{"compound": "rhombohedral YLaSiSe", "space_group": "R3m, rhombohedral", "method": "r2SCAN", "volume [Å³/atom]": 27}
{"compound": "tetragonal Zn-La-Co-Al compound ZnLaCoAl2", "space_group": "P4/mmm, tetragonal", "method": "PBEsol", "formation energy [eV/atom]": -0.4}
{"compound": "trigonal indium zirconium fluoride (In2ZrF6)", "space_group": "P-3m1, trigonal", "system": "-3.6% biaxial strain in the (0001) plane, other dimensions held", "method": "r2SCAN+rVV10", "energy relative to the unstrained cell [meV/atom]": 7.797, "mean in-plane stress, positive in tension [GPa]": -2.203}
{"compound": "rhombohedral Mn3HgS2Te2", "space_group": "R3m, rhombohedral", "system": "on the lattice of HgZn3S2Te2", "method": "optB88-vdW", "density of states within about 0.2 eV of the Fermi level [states/eV per atom]": 0.547, "spin polarisation near the Fermi level [%]": -42.33, "largest spin moment on one atom [μB]": 4.242}
{"compound": "monoclinic Cd2ZnBeS2Se2", "space_group": "Pm, monoclinic", "method": "WC", "mean electron effective mass [m_e]": 0.14}
{"compound": "LaAg5", "space_group": "P6/mmm", "method": "r2SCAN+D3(BJ)", "formation energy [eV/atom]": -0.1}
{"compound": "Ca2AuBi", "space_group": "Fm-3m", "system": "-0.75% biaxial strain in the (001) plane", "method": "HSE06", "energy relative to the unstrained cell [meV/atom]": 1.047, "mean in-plane stress, positive in tension [GPa]": -0.819}
{"compound": "triclinic PbSi3Ge8", "space_group": "P1, triclinic", "method": "PET-OMat-S (machine-learned potential)", "formation energy [eV/atom]": 0.1}